Calculated properties

magnesium copper tin germanide (Mg₂Cu₂SnGe) (#115) / r2SCAN+rVV10 / photon-energy span of the optically clear window above the lowest-lying plasmon mode 0.00 eV / width of the photon-energy range with indefinite permittivity 0.00 eV / C*ab 56 / lightness L* 57 / red–green coordinate a* 53 / b* (yellowness/blueness) -17
Si31C33 (P3m1) / r2SCAN / shear modulus G 205 GPa / E-modulus 473 GPa